Simulation summary

Within HSEsol, Ba<sub>2</sub>Zn<sub>2</sub>SiAl (P-6m2) (lattice parameters set to Ba<sub>2</sub>Zn<sub>2</sub>SiSn values) is found to have a density of states within about 0.2 eV of the Fermi energy of 0.528 states/eV per atom.
Ir<sub>2</sub>Si<sub>3</sub> (P-3m1) was studied in PBEsol, where its C33 equals 323.8 GPa, its C44 equals 73.14 GPa, its isotropically averaged Drude plasma energy equals 4.769 eV, its in-plane Drude plasma frequency equals 5.340 eV, its intraband plasma frequency ω<sub>p</sub> (E ∥ c) equals 3.345 eV and its orientation-averaged ρλ product equals 18.21 10⁻¹⁶ Ω m².
Within HSE12, Ba<sub>4</sub>LaNd<sub>3</sub>N<sub>4</sub> (I4mm) is found to have a calculated VBM–CBM gap of 0.00 eV.
Cs<sub>2</sub>K<sub>2</sub>ZnSb<sub>2</sub> (R-3m) was studied in PBEsol, where its bulk modulus equals 12 GPa.
SrMgPCl (P3m1) was studied in PET-OMAD-S+D3(BJ) (machine-learned potential) (remark: without LO-TO splitting), where its maximum zone-center phonon frequency (no LO-TO splitting) equals 325 1/cm.
Cs<sub>2</sub>Sr<sub>2</sub>PBi (P4mm) (+3% biaxial strain parallel to (100)) was studied in r2SCAN (remark: doubtful), where its direction-averaged optical dielectric constant equals 5.701 and its direction-averaged n(0) equals 2.388.
Within r2SCAN, Ru<sub>5</sub>PtAl<sub>6</sub> (C2/m) is found to have a crystal density of 8.944 g cm⁻³, an average nearest-neighbor distance ⟨d<sub>NN</sub>⟩ of 2.566 Å, a unit cell dimension a of 8.452 Å, a lattice parameter b of 5.974 Å, a lattice parameter c of 6.687 Å and a conventional unit cell angle β of 108.5 °.
Within PBEsol, Th<sub>4</sub>N<sub>4</sub>ClF<sub>3</sub> (Cm) is found to have a m<sub>e</sub>* of 0.68 m_0.
Within r2SCAN, CsKRb2Mg4P4 (I4mm) (+1% biaxial strain in the (100) plane) is found to have a lowest ω<sub>opt</sub>(Γ) (< 0 if imaginary) of 61.24 1/cm, a direction-averaged optical dielectric constant of 5.523 and a direction-averaged n(0) of 2.350.
Within PET-OMat-S (machine-learned potential), In<sub>2</sub>PSb (C2/m) is found to have a bulk modulus of 50 GPa.
Within r2SCAN, MgCu<sub>2</sub>Zn (P4/mmm) (remark: doubtful) is found to have a mean carrier speed at the Fermi energy of 12.15 10⁵ m/s.
W3NbC2N2 (Pmm2) (on the lattice of Ta3NbC2N2) was studied in r2SCAN-L, where its calculated VBM–CBM gap equals 0.00 eV.
Within PET-OMAD-S (machine-learned potential), KInS<sub>3</sub> (Cmc2<sub>1</sub>) is found to have a lowest ω<sub>opt</sub>(Γ) (< 0 if imaginary) of -42.18 1/cm.
Co<sub>4</sub>Ti<sub>3</sub>Fe (Im-3m) was studied in SevenNet-l3i5 (machine-learned potential), where its V/N equals 12.5 Å3/atom.
KB<sub>2</sub>TaO<sub>6</sub> (R-3) was studied in PBEsol, where its m<sub>e</sub>* equals 0.99 m_0.
MgSnBr6 (R-3) (+3% biaxial strain in the (0001) plane, other dimensions held) was studied in r2SCAN, where its calculated smallest direct gap equals 1.569 eV.
SnGe<sub>3</sub>Se<sub>8</sub> (P-4) was studied in GLLB-SC, where its hole effective mass (harmonic mean over directions) equals 0.490 m_0.
InGaAlP<sub>3</sub> (C222<sub>1</sub>) (lattice parameters set to InGaAlAs<sub>3</sub> values) was studied in DD-PBE0+SOC, where its calculated smallest direct gap equals 1.532 eV.
Ba<sub>3</sub>SrAu<sub>4</sub>Sn<sub>2</sub> (C2) was studied in rev-vdW-DF2 (remark: doubtful: it includes the strain energy of another functional's geometry), where its formation energy per atom equals -0.72 eV/atom.
Within MACE-MPA-0 (machine-learned potential), CaGeN (P4/nmm) (uniaxial strain ∥ [001]: +3%) is found to have an energy difference ΔE with respect to the unstrained lattice of 8.986 meV atom⁻¹ and a σ (uniaxial, tension positive) of 5.695 GPa.
Within PBEsol+DMFT, Al3Ni2 (Immm) (-1% biaxial strain in the (100) plane) is found to have a maximum long-time d-shell magnetic moment in the paramagnetic phase of 0.046 Bohr magnetons, a highest instantaneous on-site magnetic moment of the d electrons of 0.942 Bohr magnetons and a quasiparticle mass renormalization of 1.141.
Within MACE-MPA-0 (machine-learned potential), VPd (Pmma) (uniaxial strain ∥ [100]: +0.75%) is found to have a lowest ω<sub>opt</sub>(Γ) (< 0 if imaginary) of 66.97 1/cm.
Within EAM (force field), TaPt<sub>5</sub> (C2/m) (remark: without LO-TO splitting) is found to have a maximum zone-center phonon frequency (no LO-TO splitting) of 160 1/cm.
Within LDA, Mg<sub>2</sub>Ni<sub>4</sub>AsP<sub>3</sub> (Amm2) is found to have a density of states within about 0.2 eV of the Fermi energy of 0.418 states/eV per atom.